First-principles data

Compound  Space group  Case  Theory  Remark  Result
clean Si(001)-2×1  -  band of the P-H stretch of PH2 bonded to Si (2 modes per cell) at the reacting site after the step PH3(g) → PH2* + H* (at the two atoms of one dimer (bare Si and bare C)), 2.4 nm² cell  rev-vdW-DF2  not checked against measurements; the product may have lower forms  IR intensity per cell with the field normal to the surface 3.4 km/mol
indium zinc oxide (amorphous, 1 In per 5 Zn)  -  Zn atom (bonded to 4 O at 1.96 to 2.06 Å), pristine, quenched model 6  r2SCAN meta-GGA  such values missed their lab check; a learned potential made the glass  ⁶⁷Zn quadrupole coupling C_Q (eQV_zz/h) 19.9 MHz; quadrupole asymmetry parameter η 0.82
heavily doped GaP (F-43m) with 1.56% substitution of Ga by Si ([Si] = 3.9×10²⁰ cm⁻³)  -  periodic charge-neutral doping, pristine r2SCAN lattice constants, SOC not included  TASK on r2SCAN geometries  the same calculation in HSE06 missed its lab check  theoretical electron-induced band gap change in the pristine host (jellium model, equal carrier density) -0.013 eV
isolated Zr adatom at the B-type step (triangular microfacet) on Rh(111)  -  -  transition-state theory on RPBE with PBEsol's prefactor  the same calculation in r2SCAN+rVV10 missed its lab check on barriers; the prefactor is assumed, and may be tenfold off  exchange rate per path for step descent at 25 °C 2.1e+08 s⁻¹; exchange rate per path for step descent at 100 °C 1.3e+09 s⁻¹; exchange rate per path for step descent at 250 °C 1.1e+10 s⁻¹; exchange rate per path for step descent at 400 °C 3.6e+10 s⁻¹
antiparallel bilayer of GaSe-type GaTe in AbbA AccA stacking  -  site letters run upward through the stack, cations lowercase and anions uppercase  DFT-LDA  not checked against measurements  total energy relative to AbbA BaaB stacking 78.73 meV per unit cell; spacing of the atomic planes bounding the van der Waals gap 4.179 Å
hydroxylated monoclinic ZrO$_2$($\bar{1}$11) surface (4.5 bridging OH/nm²)  -  F atom (bonded to N; one of 3 alike) of intact adsorbed NF3, adsorbed at a surface density of 0.75 × 10¹⁴ per cm²  r2SCAN ΔSCF on r2SCAN+rVV10 geometries  not checked against measurements; at best metastable, as a reacted form is lower  initial-state contribution to the fluorine 1s chemical shift from fluorine bonded to nitrogen in NF$_3$ vapour 0.42 eV
Ga$_7$AlAs$_8$  F$\bar{4}$3m, no. 216  Nb incorporated on the Al sublattice, chemically ordered alloy  r2SCAN with HSE06 band edges  spin-orbit coupling matters here, and is left out; less sure for a partly filled d or f shell  transition level ε(1+/0) measured from the VBM 0.35 eV; transition level ε(1+/0) measured down from the CBM 1.13 eV
zinc selenide  -  selenium–zinc divacancy (V$_{\mathrm{Se}}$–V$_{\mathrm{Zn}}$), charge 0, atom: Zn with 4 Se at 2.40 to 2.49 Å, 3.9 Å from the defect  r2SCAN ΔSCF  such values missed their lab check, which had only other elements  ΔBE(Zn 2p) vs. defect-free bulk -0.33 eV; initial-state component of the zinc 2p XPS chemical shift, referenced to the defect-free host -0.34 eV; final-state contribution to the Zn 2p core-level shift relative to the perfect crystal 0.01 eV
InAlP$_2$ in the P-4m2 structure with 12.5% Ge occupancy of the Al sublattice (1.4×10²¹ cm⁻³)  -  ordered alloy, neutral dopants in a periodic supercell, undoped r2SCAN lattice parameters, without SOC  r2SCAN meta-GGA  not checked against measurements  theoretical doping-induced band gap change between the host-like band edges -0.009 eV
reaction Ru(Me-amd)2(CO)2* → Ru(Me-amd)2(CO)* + CO* on Ru(10-15) precovered with 10.6 B per nm²  -  1.69 nm² cell, Me-amd: N,N'-dimethylacetamidinate  harmonic transition-state theory on r2SCAN+rVV10//rev-vdW-DF2  the same calculation in rev-vdW-DF2 missed its lab check on clean surfaces' barriers; the surface itself rearranges; a bond is so stretched that an adsorbate may be little more than its pieces; the barrier may be far too high, as the path may not begin at the reactant's lowest pose; the saddle has no imaginary mode on a rigid slab; the search may have missed a lower arrangement of the layer; may be too fast, as any rise to the separated fragments isn't counted  lg(k$_{fwd}$/s⁻¹) at 200 °C 9.0; lg(k$_{fwd}$/s⁻¹) at 300 °C 9.6; lg(k$_{fwd}$/s⁻¹) at 400 °C 10.0
short-circuited Pt(110)/HfO$_2$(001)/Pt(110) capacitor with a polar Pca2_1 film  -  8 cation planes thick, fcc Pt strained to fit the film, abrupt single-domain model, polarization counted from cubic fluorite, polarized from bottom to top, with one O moved from the film's outermost layer into the electrode at the top interface, one per 79 Å², neutral cell  LDA on r2SCAN+rVV10 geometries  the same calculation in r2SCAN+rVV10 missed its lab check; the electrode is strained by up to 6.2%; an electrode reconstructed; the defect may be spread over several sites  energy cost of moving the O atom from the film into the electrode 3.74 eV
interstitial hydrogen close to the interface of SiO$_2$ with the (001) face of silicon (model 2)  -  7.0 Å into the Si from interface 2, bonded to 2 Si at charge +1, bonded to 1 Si at charge -1  r2SCAN meta-GGA  one site in one model; its depth differs with its charge; the same calculation in HSE06 missed its lab check  disproportionation energy U_eff for 2 D^q → D^(q+1) + D^(q−1), q = 0 -0.01 eV
intermediate of the gas-phase silylation Ir(Me-amd)(CO)2 + Si2H6 → Ir(SiH3)(CO)2 + SiH3N(C(CH3)(NCH3))(CH3)  -  singlet, whose only reacting bonds are the old Ir-N and the new Ir-Si; Me-amd: N,N'-dimethylacetamidinate  PW6B95-D3(BJ)//ωB97X-D3(BJ)  not checked against measurements  enthalpy change from the free reactants at 298 K -91.0 kJ/mol
zinc-blende GaAs  F-43m  interstitial Pt, charge +1, spin 1/2, about C1 symmetry, nucleus: As with 1 Pt at 2.36 Å and 3 Ga at 2.44 to 2.75 Å, with the most spin  DD-PBE0 on HSE06 geometries  the isotropic part lacks core polarization  ⁷⁵As isotropic hfcc 19.5 MHz; b(⁷⁵As) (anisotropic hf term, A∥ = a + 2b) 124 MHz
clean Al(111) single-crystal surface  -  ordered monolayer of the sulfonic acid C6H6O3S (R-SO3H → RSO3* + ½ H2, R = phenyl), grafting density 4.15 molecules/nm², 2 per simulation cell  rev-vdW-DF2  -  average number of bonds formed with the substrate 2 per molecule; mean O_ads–Al_surf bond length 1.97 Å
hydrogen interstitial defect in a-In-W-O, In/W = 5/1  -  structure 1, 165 atoms per cell, E$_F$ = E$_C$, μ = ½E(H$_2$)  HISS  a learned potential made the glass; the activation energy is too high, to judge by measurements on In-Ga-Zn oxides  E$_f$ + E$_m$ (lowest formation energy, long-range migration barrier), q = +1 0.65 eV
hydroxylated α-Al2O3(0001), with 15.3 bridging OH per nm²  -  surface O atom (bonded to H and 2 Al, and to Al of the adsorbate; 0.1 Å above the adsorbate-free surface's top heavy atom) beside the adsorbed product of the step O-AlMe(OiPr)* + H2O → O-Al(OH)(OiPr)* + CH4 (earlier: AlMe2(OiPr) monomer binds at O-H and loses Me as CH4), coverage 0.73 per nm²  r2SCAN ΔSCF on r2SCAN+rVV10 geometries  its lab check passed, but had no case like this; the product may have lower forms  O 1s core ionization energy (relative to the vacuum level of the surface with no adsorbate, calibrated using one experimental peak) 536.82 eV; ΔE$_B$(O 1s) relative to the substrate line 2.58 eV; O 1s initial-state shift vs. the substrate line 1.85 eV; screening component of the substrate-referenced oxygen 1s binding-energy shift 0.73 eV
In-Ga-Zn oxide (amorphous, 1:3:2 metal atomic ratio)  -  O atom (bonded to 1 In, 1 Ga and 2 Zn at 1.83 to 2.22 Å), pristine, quenched model 6  r2SCAN meta-GGA  such values missed their lab check; a learned potential made the glass  nuclear quadrupole coupling constant C_Q of ¹⁷O -4.22 MHz; quadrupole asymmetry parameter η 0.10
TaN  P-62m  Mn migration by the interstitial mechanism  optB86b-vdW on r2SCAN geometries  not checked against measurements; a lower path may be missing  activation energy for migration in the [001] direction 1.21 eV; upper bound on the barrier to 3D long-range migration, E$_m$ 1.66 eV
the gas-phase dissociative electron attachment e⁻ + Co(CO)2(NO)(NMe3) → Co(CO)2(NMe3) + NO⁻  -  -  PBE0-D3(BJ)//ωB97X-D3(BJ)  not checked against measurements  0 K thermochemical limit for the reaction 1.82 eV
an O vacancy with added N near the interface of amorphous Al2O3 on amorphous InGa3Zn2O8  -  0.3 Å into the amorphous InGa3Zn2O8 from interface 1  HSE06 hybrid DFT  one site in one model; the passivant doesn't stay bonded at the defect; its depth differs with its charge  M$_{tot}$ (spin) for charge state +5 0.00 Bohr magnetons; nearest-neighbour distance of the N atom (N–O), q = +5 1.080 Å; IAO atomic charge of N for the defect in charge state +5 0.40 e
titanium disilicide  Fddd, no. 70  freestanding 2.98 nm thick membrane with (001) surface orientation, made, 14-atomic-layer slab with an ordered overlayer of 5.1 H atoms per nm² adsorbed on its upper surface, axes chosen so that a < b < c  r2SCAN meta-GGA  this method missed its lab check on elements' work functions  mean work function φ (upper and lower surfaces) 3.76 eV
hydroxylated rutile-SnO$_2$(110) carrying 4.7 terminal OH nm⁻² and 4.7 bridging OH nm⁻²  -  reaction O-ZnMe* + H2O → O-Zn(OH)* + CH4 (co-reactant's ligand exchange; following O-H* + ZnMe2 → O-ZnMe* + CH4; the grafted Zn is bonded to one O and one OH of the surface), lateral cell area of 1.29 nm²  RPBE//r2SCAN+rVV10  r2SCAN+rVV10 missed its lab check on barriers; sensitive to the slab's thickness  activation barrier relative to the adsorbed state 1.17 eV; apparent activation energy (TS relative to the separated reactants) 0.92 eV
wurtzite ZnO with Mn on 8.33% of the cation sites  -  stress-free, one quasi-random Zn44Mn4O48 cell, uniform polarization reversal through the layered hexagonal structure  r2SCAN+rVV10  -  saddle-point volume per cation site 22.62 Å^3; c/a at the transition state 1.298
sinoite (disilicon dinitride oxide)  -  migration of the Au interstitial, path: the lowest for long-range travel along one line, charge -1  r2SCAN meta-GGA  a rival form or path lies close; not checked against measurements  lowest principal value of the elastic dipole difference, saddle point minus orientation-averaged ground state (positive = expansive) -3.0 eV; middle eigenvalue of ΔP = P$_{saddle}$ − ⟨P$_{ground}$ state⟩, with ⟨ ⟩ the average over orientations (positive for lattice expansion) 1.4 eV; max. principal value of the migration dipole tensor, transition state minus orientational average of the ground state (> 0 for expansion) 8.1 eV
gas-phase Ti(CH$_3$)Cl$_3$ + SiH$_3$ → Ti(CH$_3$)Cl$_2$ + SiH$_3$Cl abstraction transition state  -  doublet pathway  ωB97X-D3(BJ)  -  abs(ν$_{imag}$) 62 1/cm; length of the extra titanium-silicon bond connecting the two reaction partners 2.75 Å; Ti–Si Mayer BO (additional inter-reactant bond) 0.48; overall charge on the first reactant's atoms by Hirshfeld (stockholder) partitioning -0.10 e; net spin population on the first reactant fragment 0.55
the reaction CH3NC(CH3)O* → CH3C(O)NCH2* + H* on Co(0001)  -  -  RPBE//rev-vdW-DF2  -  activation barrier relative to the adsorbed reactant 0.86 eV
a-SiO$_2$ on rutile-phase SnO$_2$(101)  -  Si atom (bonded to 4 O at 1.60 to 1.64 Å; 5.9 Å into the amorphous SiO2 from the interface) in a stack  HSE06 hybrid DFT  one small model of the interface  q$_{IAO}$(Si) in the ground state 1.85 e
silicon carbide  P6$_3$mc, no. 186  wurtzite phase, under pure shear stress on the (0001) plane in the [2$\bar{1}$$\bar{1}$0] direction  r2SCAN meta-GGA  -  Cauchy shear stress τ under 21% shear deformation 29.6 GPa; Cauchy shear stress τ under 24.5% shear deformation 32.6 GPa; Cauchy shear stress τ under 28% shear deformation 34.7 GPa; Cauchy shear stress τ under 31.5% shear deformation 35.7 GPa; Cauchy shear stress τ under 35% shear deformation 35.5 GPa; Cauchy shear stress τ under 38.5% shear deformation 33.2 GPa
clean Cu(110) single-crystal surface  -  ordered monolayer of the thiol C8H18S (R-SH → RS* + ½ H2, R = octyl), grafting density 5.58 molecules/nm², 1 per simulation cell  rev-vdW-DF2  not checked against measurements; without the metal adatoms that real thiolates bind; a thicker slab binds a little more weakly  monolayer formation energy per molecule from the uncoated substrate and the vapor (negative values favorable) -2.08 eV; area-normalised energy of reaction between the uncoated substrate and the vapour (negative when exothermic) -11.6 eV/nm²
transition state of the first step of aqueous silicon–nitrogen bond cleavage by HF$_2$⁻ in the silicon nitride model compound Si(OH)$_3$–NH$_2$  -  no further explicit waters, etchant at 1 mol/L, associative path; at this point: Si-F forms  B3LYP-D4/C-PCM  -  Si(central)–N(leaving) bond length 1.709 Å; magnitude of the unstable-mode frequency 169 1/cm; length of the partially formed Si-F bond 2.240 Å; angle of the bond being formed to the leaving-group bond 81 degrees
Si$_3$N$_4$ on the polar planes of GaN  -  N atom (bonded to 1 H at 1.02 Å and 2 Si at 1.71 to 1.75 Å; 3.2 Å from the defect's centre; 2.2 Å into the amorphous Si3N4 from the interface at the N face (000-1) of GaN) at an N vacancy (charge +3; 5.3 Å into the amorphous Si3N4 from the interface at the N face (000-1) of GaN) in a stack  PBEsol ΔSCF on HSE06 geometries  atoms' shifts narrowly missed their lab check; one small model of the interface; includes a wider rearrangement of the stack; includes this model's interface dipole  N 1s BE shift (reference: mean line position inside defect-free GaN) 0.97 eV; initial-state (IS) core-level shift ΔE$_{IS}$ of N 1s, with the mean binding energy inside the defect-free GaN taken as zero 0.03 eV; final-state contribution to the N 1s binding-energy shift relative to the mean line inside defect-free GaN 0.94 eV